Compound, Space group, experiment, Method, Remark, Result
Zr₂MoGe₆, C222, -, DFT-HSE06, -, density of states within about 0.4 eV of the Fermi energy 0.248 states/eV per atom
ZrO2, Pbcn, "ZrO2 (monoclinic, P21/c): formation enthalpy -261.5 kcal/mol (298 K)", DFT (LDA), doubtful: it includes the strain energy of another functional's geometry, enthalpy of formation -3.79 eV/atom